Computed values

r²SCAN gives Sc2MgRh4Ga in P4/mmm, #123 an interband imaginary permittivity ε″ at 3 eV of 10 and an interband imaginary permittivity ε″ at 5 eV of 12.